grain-boundary P in fcc Cu (Σ19 symmetric tilt, (331) plane, [1-10] axis), Cu substitutional site, 1.1 Å off the boundary plane, 1 solute/1.11 nm² by r2SCAN (remark: this method missed its lab check) → segregation energy ΔE_seg from a bulk Cu substitutional site (negative if bound) -0.43 eV